Computed values

crystal  symmetry  theory  reflectance at a wavelength of 450 nm [%]  reflectance at a wavelength of 550 nm [%]  reflectance at a wavelength of 633 nm [%]  reflectance at a wavelength of 650 nm [%]
AuCuMgY  No. 216  r2SCAN  28  56  72  74